Relaxed structures from a DFT study of the reaction MoO2Br2* → MoOBr2* + O* on Mo(321) precovered with 7.2 CO per nm²

They can include metastable forms and reference structures, such as a clean host or a free molecule. Learned potentials proposed many of the starting structures, and made any amorphous part.

A slab (C8Mo66O8), relaxed in rev-vdW-DF2 with the first 30 atoms held:
82
Lattice="9.9571 0 0 -1.9914 11.1768 0 0 0 25" pbc="T T F"
Mo 0 0 6
Mo 7.966 1.863 6
Mo 5.974 3.726 6
Mo 3.983 5.588 6
Mo 1.991 7.451 6
Mo 0 9.314 6
Mo 2.987 0.532 6.841
Mo 0.996 2.395 6.841
Mo 8.961 4.258 6.841
Mo 6.97 6.121 6.841
Mo 4.978 7.983 6.841
Mo 2.987 9.846 6.841
Mo 5.974 1.065 7.683
Mo 3.983 2.927 7.683
Mo 1.991 4.79 7.683
Mo 0 6.653 7.683
Mo 7.966 8.516 7.683
Mo 5.974 10.379 7.683
Mo 8.961 1.597 8.525
Mo 6.97 3.46 8.525
Mo 4.978 5.322 8.525
Mo 2.987 7.185 8.525
Mo 0.996 9.048 8.525
Mo -0.996 10.911 8.525
Mo 3.983 0.266 9.366
Mo 1.991 2.129 9.366
Mo 0 3.992 9.366
Mo 7.966 5.854 9.366
Mo 5.974 7.717 9.366
Mo 3.983 9.58 9.366
Mo 6.957 0.817 10.173
Mo 4.975 2.653 10.178
Mo 3.003 4.523 10.225
Mo 1.019 6.369 10.204
Mo -0.982 8.242 10.183
Mo 6.974 10.105 10.212
Mo 0.048 1.313 11.055
Mo 8.008 3.178 11.055
Mo 6.01 5.019 11.063
Mo 4.038 6.911 11.073
Mo 2.048 8.772 11.071
Mo 0.026 10.636 11.074
Mo 3.011 1.839 11.936
Mo 1.033 3.665 11.92
Mo -0.96 5.557 11.942
Mo 7.006 7.406 11.872
Mo 5.014 9.324 11.888
Mo 3.016 11.151 11.908
Mo 7.994 0.514 12.634
Mo 5.963 2.393 12.735
Mo -0.004 7.988 12.652
Mo 8.024 9.754 12.738
Mo 3.988 4.263 12.77
Mo 2.04 6.119 12.767
Mo 6.95 4.85 13.483
Mo 4.98 6.648 13.474
Mo 8.863 2.958 13.583
Mo 2.996 8.463 13.591
Mo 1.031 10.31 13.644
Mo 0.851 0.987 13.717
Mo 3.902 1.594 14.249
Mo 6.027 9.069 14.243
Mo 1.941 3.531 14.266
Mo 0.13 5.428 14.284
C 7.105 11.046 14.369
C 7.01 1.881 14.462
Mo 7.937 7.209 14.528
C 1.228 7.783 14.453
Mo 4.127 11.063 14.453
O 7.769 2.458 15.328
O 0.472 7.234 15.386
O 6.283 10.796 15.417
C 0.723 1.895 15.498
C 0.401 10.585 15.555
C 7.439 5.692 15.747
C 5.257 0.565 16.158
C 7.522 8.22 16.225
O 0.692 2.343 16.587
O 7.081 4.96 16.589
O 0.121 10.566 16.682
O 4.826 0.973 17.163
O 7.387 8.682 17.28
